{"formula": "CaFe4Sb12", "sg": "Im-3", "xc": "TM", "density of electronic states g(E) within roughly 0.4 eV on either side of the Fermi level [states/eV per atom]": 0.584, "electron spin polarization in an energy window around EF [%]": -57.67, "largest local spin magnetic moment μ_spin [Bohr magnetons]": 0.605}